First-principles data

We ran r2SCAN meta-GGA on the (111) surface plane of ZnSc$_{2}$O$_{4}$ spinel and found that its surface energy is 1.56 J/m².
We ran DFT (PBEsol) on the (10$\bar{1}$1) surface plane of Fe$_{3}$Sn$_{2}$ (R$\bar{3}$m) and found that its surface energy is 1.32 J/m².
When the (20$\bar{1}$) surface plane of MnCoSi$_{2}$ (P2$_{1}$) (ISPIN = 1) is calculated with DFT (PBEsol), the surface energy is 2.61 J/m².
When the (230) surface plane of GeI$_{3}$ (Pnma) is calculated with r2SCAN+rVV10, the surface energy is 0.12 J/m².
We ran r2SCAN+rVV10 on the (11$\bar{1}$) surface plane of Te$_{17}$Se$_{12}$ (P1) (remark: may be polar) and found that its surface energy is 0.22 J/m².
When the (11$\bar{2}$0) surface plane of Y$_{3}$ZnIn$_{2}$ (P$\bar{3}$m1) is calculated with r2SCAN meta-GGA, the surface energy is 1.01 J/m².
We ran r2SCAN meta-GGA on the (110) surface plane of Sn$_{5}$S$_{6}$ (C2/m) and found that its surface energy is 0.09 J/m².
We ran r2SCAN meta-GGA on the (100) surface plane of ullmannite-type IrSbS and found that its surface energy is 1.25 J/m².